Computed values

We ran scalar-relativistic MP2 on a free pair of neutral copper and xenon atoms (head-on approach along the lowest potential curve found, at the stated c.m. energy) (remark: not checked against measurements) and found that its distance of closest approach at 1 eV is 2.099 Å, its distance of closest approach at 3 eV is 1.882 Å, its distance of closest approach at 10 eV is 1.629 Å, its distance of closest approach at 30 eV is 1.381 Å and its distance of closest approach at 100 eV is 1.107 Å.
We ran ωB97M-V//r²SCAN+rVV10 on the reaction HfI4 → HfI3* + I* on a-HfO2 (6.7 OH/nm²) (in-plane cell area 1.19 nm²) (remark: r2SCAN+rVV10 missed its lab check on barriers; one patch of a glass that a learned potential made) and found that its activation energy from the adsorbed state is 0.75 eV and its ETS relative to the separated reactants is -2.49 eV.